Simulation summary

The (11-20) surface plane of CaGaGeH (P3m1, trigonal) (slab thickness = 8.3 Å) was studied in optB86b-vdW (remark: doubtful: it includes the strain energy of another functional's geometry), where its surface energy equals 0.93 J/m2. Within LDA, the (1 0 0) surface plane of calcium nickel silicide (CaNi2Si2) (I4/mmm, tetragonal) (slab thickness = 4.0 Å) is found to have a surface energy of 1.66 J/m2. Within PBE, the (10-10) surface plane of SiC (P63/mmc, hexagonal) (slab thickness = 10.0 Å) is found to have a surface energy of 2.99 J/m2. In the lab, SiC (phase not stated) shows a mean surface energy of 2.8 J/m² (ceramic). Within PBEsol, the (100) surface of Co2ZrSi2 (I4/mmm) (5.6 Å film) is found to have a surface energy of 2.88 J/m2.